Simulation summary

Calculations on a C atom (in C13H17HfO4; bonded to H, O and 2 C) of the adsorbed product of the step O-Hf(MeCp)2(OMe)* + O3 → O-Hf(MeCp)(OMe)(MeCpO3)* (earlier: Hf(MeCp)2Me(OMe) binds at O-H and loses Me as CH4) on (101)-oriented α-cristobalite SiO₂ with a single-silanol surface concentration of 4.9 × 10¹⁴ cm⁻² (adsorbed at a surface density of 0.61 × 10¹⁴ per cm²) with r²SCAN+rVV10 (remark: the product may have lower forms) yield a C–H bond length of 1.10 Å, a C–O bond length of 1.44 Å, a min. C-C bond distance of 1.54 Å, a largest bonded C–C distance of 1.58 Å and a height relative to the topmost heavy atom of the surface before adsorption of 1.5 Å.